DFT results

When the etch step (*O)3SiF + HCl(g) → (*O)2SiClF + *OH (HCl breaking the Si-O back bond) on (101) face of low cristobalite (SiO<sub>2</sub>) bearing 4.9 F atoms per nm² (1.63 nm² supercell) is calculated with HSE06-D3(BJ)//r2SCAN+rVV10, the calculated E<sub>gap</sub> (thin slab, incl. surface states, before reaction) is 8.23 eV, the position of the slab's highest filled level prior to reaction, with the vacuum level set to zero is -10.3 eV, the LUMO level of the slab before the etch step (E<sub>vac</sub> = 0) is -2.07 eV, the calculated HOMO–LUMO gap of the thin slab at the transition state, including surface states is 6.74 eV and the calculated E<sub>gap</sub> (thin slab, incl. surface states, products adsorbed) is 7.92 eV.